Computed values

Compound & System & Functional & Remark & Shortest bond length Al-Ru [Å] & Longest bond length Al-Ru [Å] & Shortest bond length Al-Al [Å] & Longest bond length Al-Al [Å] & Bond length Al-Cl (to the adsorbate) [Å] \\
\hline
bare RuAl(110) surface & surface Al atom (bonded to 6 Ru and 4 Al, and to Cl of the adsorbate; 0.1 Å below the adsorbate-free surface's top heavy atom) beside reacted TaCl5 (split into Cl4Ta (on Al and Ru) and Cl (on Al and Ru)), surface coverage 1.00 nm⁻² & r2SCAN+rVV10 & other products may be lower & 2.51 & 2.68 & 2.89 & 2.99 & 2.42 \\